Simulation summary

[PBEsol ΔSCF on r2SCAN geometries] cubic yttrium oxide, Zr at the Y position neighboring F at the O position, charge -2, on the Y site with 6 O at 2.25 to 2.33 Å, atom: F with 4 Y at 2.30 to 2.41 Å and 5 O at 2.57 to 2.71 Å, part of the defect (remark: such values missed their lab check, which had only other elements; the ground state's spin is unsure): F 1s XPS chemical shift vs. F on the O site (q = +1) = -1.89 eV
[r2SCAN ΔSCF on r2SCAN+rVV10 geometries] clean α-Al2O3(0001), C atom (bonded to 3 F and C; one of 2 alike) of intact adsorbed hexafluoroacetylacetone (enol), coverage 0.73 per nm² (remark: not checked against measurements; at best metastable, as a reacted form is lower; a bond of the surface opens; less sure, as electrons probably drifted into a level that the hole pulls down): carbon 1s core-level shift relative to C bonded to 3 F and C in hexafluoroacetylacetone vapour, averaged over 2 such atoms = -0.93 eV, final-state (screening) part of the C 1s shift (relative to C bonded to 3 F and C in gaseous Hhfac, a mean over 2 such atoms) = -1.22 eV
[r²SCAN] Ga_i point defect near the interface of a-Al2O3 on a-InGaZn4O7, 1.0 Å into the amorphous InGaZn4O7 from interface 1, bonded to 5 O at charge +3, bonded to 3 O + 1 Zn at charge +1 (remark: one site in one model; shallow levels aren't counted; includes a wider rearrangement of the stack; the defect moves or rebonds away from this site): equilibrium charge state over the entire bandgap of amorphous InGaZn4O7 = 3 e
[r²SCAN] interstitial H in amorphous Sn-Zn oxide (Sn:Zn = 1:2), 154-atom sample no. 6 (remark: a learned potential made the glass; not checked against measurements): mean O-site energy relative to the most stable form identified, over all O sites, +1 charge state = 0.79 eV, standard deviation of the energy distribution over all O sites, +1 charge state = 0.32 eV
[r2SCAN ΔSCF on r2SCAN+rVV10 geometries] hydroxyl-covered anatase TiO2(001) with a terminal OH density of 4.7 × 10¹⁴ cm⁻², N atom (in C5H9N2, which has no bond to the surface; bonded to 3 C; one of 2 alike) of reacted 1,3-dimethylimidazol-2-ylidene (turned into C5H9N2 (with H from the slab, with no bond to the surface)), coverage 0.78 per nm² (remark: not checked against measurements; the real surface's full reconstruction is left out; other products may be lower): N 1s binding-energy shift from the gas-phase IMe reference (N bonded to 3 C) = 2.06 eV, initial-state part of the N 1s shift (relative to N bonded to 3 C in gaseous IMe) = 3.06 eV, final-state (screening) part of the N 1s shift (relative to N bonded to 3 C in gaseous IMe) = -1.00 eV
[HSE06 on r2SCAN geometries] amorphous Ga-Zn-O with Ga:Zn = 5:1, O atom (bonded to 3 Ga; 2.83 Å from the defect) (the higher in coupling of 2 such) at an O vacancy holding one H (charge -1; as H on metal; the missing O was bonded to 2 Ga and 1 Zn; nearest metals Ga at 1.6 Å, Ga at 1.6 Å, Zn at 2.3 Å, Ga at 2.9 Å and Ga at 3.1 Å) (remark: such values missed their lab check; a learned potential made the glass; metals trap two of the electrons): ¹⁷O NMR quadrupolar coupling parameter C_Q = 6.18 MHz
[LAK on r2SCAN geometries] amorphous 1:1:4 indium-gallium-zinc oxide, In atom (with a share of the trapped electrons; neighbours O at 2.05, 2.13, 2.18 and 2.19 Å; nearest metal Zn at 2.84 Å; 6.68 Å from the defect) at interstitial H (charge -1; as a hydroxyl; nearest metals Zn at 2.5 Å, Zn at 2.5 Å, Zn at 2.5 Å, Zn at 2.8 Å and Ga at 3.2 Å) (remark: such values missed their lab check, which had only other elements; a learned potential made the glass; it may ionize in a larger cell; metals trap two of the electrons, and in HSE06 such forms are almost never as stable as charge +1): C_Q (e²qQ/h) of ¹¹⁵In = 191 MHz, quadrupolar asymmetry parameter ηQ = 0.36
[ωB97M-V/SMD//B3LYP-D4] the first transition state in the aqueous cleavage of the Si-O bond of Si(CH3)(OH)2-OSiH3 (a cluster model of a low-k organosilicate) by acetic acid, 3 further explicit waters, etchant at 1 mol/L, associative path; at this point: Si-O forms and H transfer: Si(central)–O(leaving) Wiberg index = 0.42, IAO charge on the central Si atom = 1.77 e, q_IAO(leaving O) = -0.90 e, WBI of the forming Si–O bond = 0.43
[r²SCAN] HfZrO4 (Pc), Sr on Hf's site next to a vacancy of O, polar orthorhombic phase, Hf and Zr in alternate (001) planes, charge -2, on the O site with 2 Hf at 2.04 to 2.13 Å and 1 Zr at 2.17 Å, atom: Hf with 6 O at 2.03 to 2.24 Å, 2.2 Å from the defect (remark: the vacancy's electrons may be shared out unevenly): net Bader charge on Hf in the ground state = 2.21 e, Hf Bader charge variation ΔQ with respect to the perfect lattice = -0.45 e
[r²SCAN] substitutional Zn (Si site) at the (011) twin boundary of NiSi in the MnP structure, 1.51 solute atoms per nm² (remark: not checked against measurements; the solute's site lies off the boundary plane): segregation energy from the same sort of site in bulk NiSi (negative if bound) at the most stable site = 0.09 eV
[r²SCAN] substitutional Nb on the Rh site at the Σ3 (111)[1-10] symmetric tilt grain boundary of CsCl-type RhAl, substituting on the most compressed Rh site, one solute atom per 0.61 nm² (remark: not checked against measurements): segregation energy E_seg (zero: solute substituting in bulk RhAl, negative: bound) = -0.68 eV
[r2SCAN on HSE06 geometries] wurtzite gallium nitride, Li at the Ga position neighboring F at the N position, charge +1, spin 1/2, about Cs symmetry, nucleus: F with 1 Li at 2.07 Å and 3 Ga at 2.13 to 2.26 Å, part of the defect, 3.42 Å from the atom with the most spin: net unpaired spin inside the atomic Voronoi polyhedron = 0.001 electrons